Calculated properties

We ran PBE on a (111)-oriented fluorite-type strontium fluoride surface (13.5 Å film) and found that its ionization energy is 7.67 eV. Measurements on SrF2 (Fm-3m) find an ionisation energy of 10.96 eV (printed as work function, Fermi energy plus half the gap). We ran PBE+D3 on a (11-20)-oriented trigonal In3PSb2 surface [P3m1, #156] (9.1 Å film) and found that its ionization energy is 4.72 eV. When the (11-20) surface of SnSiC2 [P3m1] (6.7 Å film) is calculated with PBE+D3(BJ), the ionization energy is 4.92 eV. When an ultrathin sheet of indium monoselenide is calculated with PBEsol, the ionization energy is 5.44 eV. We ran PBEsol+D3(BJ) on the (11-20) surface of wurtzite AlSb [P63mc] (10.9 Å film) and found that its ionization energy is 5.10 eV. When AlSb (F-43m) is measured, the ionisation energy is 5.2 eV. When a (100)-oriented tetragonal GaAlP2 surface [P-4m2, #115] (9.6 Å film) is calculated with HSE06@PBE, the ionization energy is 5.96 eV. We ran PBE+D2 on a (11-20)-oriented rhombohedral MgZnSe2 surface [R3m, #160] (8.2 Å film) and found that its ionization energy is 5.96 eV. We ran PBE on a (001)-oriented B1 cesium iodide surface (11.4 Å film) and found that its ionization energy is 5.42 eV. Experimentally, CsI (Pm-3m) has an ionisation energy of 6.45 eV (photoelectric threshold). When a (110)-oriented film of MgZnO2 (about 8 Å thick ({100} on the underlying cubic axes)) is calculated with PBE, the ionization energy is 4.47 eV. When a (11-20)-oriented trigonal CdZnSSe surface [P3m1, #156] (8.0 Å film) is calculated with PBEsol, the ionization energy is 5.89 eV. We ran PBEsol on a (100)-oriented tetragonal InAl2As3 surface [I-4m2, #119] (8.2 Å film) and found that its ionization energy is 5.17 eV. When an ultrathin sheet of In2AlGaSe4 is calculated with rSCAN (remark: doubtful), the ionization energy is 6.23 eV. When the (001) surface of rock-salt NaF [Fm-3m] (9.4 Å film) is calculated with PBE, the ionization energy is 6.80 eV. We ran PBEsol on a (0001)-oriented 4H-germanium surface (20.0 Å film, hydrogen-capped) and found that its ionization energy is 4.17 eV. When an ultrathin sheet of monoclinic In5GaSe6 [Cm, #8] (2 layers) is calculated with r2SCAN+D3(BJ) (remark: doubtful), the ionization energy is 5.79 eV. When a sheet of ZnSn3O4 [I4mm] (2 layers) is calculated with r2SCAN+D3(BJ)-ATM (remark: doubtful), the ionization energy is 5.38 eV. We ran vdW-DF-C09 on the (110) surface of Sc3In2N5 [I4/mmm] (9.1 Å film) and found that its ionization energy is 4.11 eV. When the (110) surface of Ba2S3 [I41md] (4.2 Å film) is calculated with HSE06, the ionization energy is 4.84 eV. When the (110) surface of LaSO [Cmce] (10.9 Å film) is calculated with PBE+D3(BJ), the ionization energy is 3.70 eV. When the (111) surface of vacancy-ordered double perovskite Rb2TiCl6 [Fm-3m] (17.7 Å film) is calculated with HSEsol, the ionization energy is 7.70 eV. We ran HSE06@PBE on neutral V_Te (site 1 of 6) in a sheet of Bi3SbTe6 (20-atom cell) and found that its ionization energy is 4.87 eV. We ran PBE on a (100)-oriented orthorhombic AlGa2N3 surface [Imm2, #44] (9.5 Å film) and found that its ionization energy is 5.70 eV. We ran vdW-DF-C09 on a sheet of W2CrMoO12 [Cm] (2 layers) (remark: doubtful) and found that its ionization energy is 7.12 eV. We ran RPBE+D3 on the (11-20) surface of wurtzite AlAs [P63mc] (8.0 Å film) and found that its ionization energy is 5.45 eV. Experiment gives AlAs (F-43m) an ionisation energy of 6 eV.